{"compound": "BiSc4Te3", "space_group": "P63/mmc, #194", "method": "DFT (r2SCAN)", "ratio of the second-largest to the largest principal plasma energy": 1, "solar absorption efficiency of a flat surface [%]": 60, "T_vis (daylight, 10 nm thick film) [%]": 56, "−Re(ε)/Im(ε) at a wavelength of 633 nm": 0.00, "reflectivity at 633 nm [%]": 30, "polarization-dependent reflectance difference (633 nm) [points]": 2}
{"compound": "Sb3Te2", "space_group": "R-3m, #166", "method": "DFT (r2SCAN)", "ratio of the second-largest to the largest principal plasma energy": 1, "solar absorption efficiency of a flat surface [%]": 30, "T_vis (daylight, 10 nm thick film) [%]": 9, "−Re(ε)/Im(ε) at a wavelength of 633 nm": 0.39, "reflectivity at 633 nm [%]": 73, "polarization-dependent reflectance difference (633 nm) [points]": 5}
{"compound": "Ca4Au5Ge3", "space_group": "P-6m2, #187", "method": "DFT (r2SCAN)", "ratio of the second-largest to the largest principal plasma energy": 0.47, "solar absorption efficiency of a flat surface [%]": 39, "T_vis (daylight, 10 nm thick film) [%]": 30, "−Re(ε)/Im(ε) at a wavelength of 633 nm": 0.00, "reflectivity at 633 nm [%]": 47, "polarization-dependent reflectance difference (633 nm) [points]": 24}
{"compound": "Sr2Ni3Ge5", "space_group": "Ibam, #72", "method": "DFT (r2SCAN)", "ratio of the second-largest to the largest principal plasma energy": 0.99, "solar absorption efficiency of a flat surface [%]": 41, "T_vis (daylight, 200 nm thick film) [%]": 0.00, "−Re(ε)/Im(ε) at a wavelength of 555 nm": 0.12, "reflectivity at 555 nm [%]": 46, "polarization-dependent reflectance difference (555 nm) [points]": 18}
{"compound": "HfSb", "space_group": "Cmcm, #63", "method": "DFT (r2SCAN)", "ratio of the second-largest to the largest principal plasma energy": 0.99, "solar absorption efficiency of a flat surface [%]": 50, "T_vis (daylight, 10 nm thick film) [%]": 24, "−Re(ε)/Im(ε) at a wavelength of 633 nm": 0.00, "reflectivity at 633 nm [%]": 50, "polarization-dependent reflectance difference (633 nm) [points]": 5}
{"compound": "LaZnSn", "space_group": "P63/mmc, #194", "method": "DFT (r2SCAN)", "ratio of the second-largest to the largest principal plasma energy": 1, "solar absorption efficiency of a flat surface [%]": 47, "T_vis (daylight, 10 nm thick film) [%]": 23, "−Re(ε)/Im(ε) at a wavelength of 250 nm": 0.326, "reflectivity at 250 nm [%]": 50, "polarization-dependent reflectance difference (250 nm) [points]": 11}
{"compound": "Nd2RuC4", "space_group": "Ibam, #72", "method": "DFT (r2SCAN)", "ratio of the second-largest to the largest principal plasma energy": 0.51, "solar absorption efficiency of a flat surface [%]": 57, "T_vis (daylight, 10 nm thick film) [%]": 33, "−Re(ε)/Im(ε) at a wavelength of 633 nm": 0.00, "reflectivity at 633 nm [%]": 42, "polarization-dependent reflectance difference (633 nm) [points]": 5}
{"compound": "Cu8As", "space_group": "I4/mmm, #139", "method": "r²SCAN+rVV10", "ratio of the second-largest to the largest principal plasma energy": 0.93, "solar absorption efficiency of a flat surface [%]": 26, "T_vis (daylight, 10 nm thick film) [%]": 31, "−Re(ε)/Im(ε) at a wavelength of 633 nm": 1.04, "reflectivity at 633 nm [%]": 71, "polarization-dependent reflectance difference (633 nm) [points]": 1}
{"compound": "Zr2TaC3", "space_group": "Immm, #71", "method": "DFT (r2SCAN)", "ratio of the second-largest to the largest principal plasma energy": 0.98, "solar absorption efficiency of a flat surface [%]": 51, "T_vis (daylight, 10 nm thick film) [%]": 44, "−Re(ε)/Im(ε) at a wavelength of 633 nm": 0.00, "reflectivity at 633 nm [%]": 28, "polarization-dependent reflectance difference (633 nm) [points]": 1}
{"compound": "Nd4HgTe3", "space_group": "Cmmm, #65", "method": "DFT (r2SCAN)", "ratio of the second-largest to the largest principal plasma energy": 0.84, "solar absorption efficiency of a flat surface [%]": 55, "T_vis (daylight, 10 nm thick film) [%]": 49, "−Re(ε)/Im(ε) at a wavelength of 300 nm": 0.00, "reflectivity at 300 nm [%]": 29, "polarization-dependent reflectance difference (300 nm) [points]": 3}
{"compound": "Ca3Ni4Sn4", "space_group": "I-43m, #217", "method": "DFT (r2SCAN)", "ratio of the second-largest to the largest principal plasma energy": 1, "solar absorption efficiency of a flat surface [%]": 46, "T_vis (daylight, 10 nm thick film) [%]": 30, "−Re(ε)/Im(ε) at a wavelength of 633 nm": 0.07, "reflectivity at 633 nm [%]": 50, "polarization-dependent reflectance difference (633 nm) [points]": 0}
{"compound": "TaFeP", "space_group": "Pnma, #62", "method": "DFT (r2SCAN)", "ratio of the second-largest to the largest principal plasma energy": 0.87, "solar absorption efficiency of a flat surface [%]": 44, "T_vis (daylight, 200 nm thick film) [%]": 0.00, "−Re(ε)/Im(ε) at a wavelength of 555 nm": 0.00, "reflectivity at 555 nm [%]": 54, "polarization-dependent reflectance difference (555 nm) [points]": 5}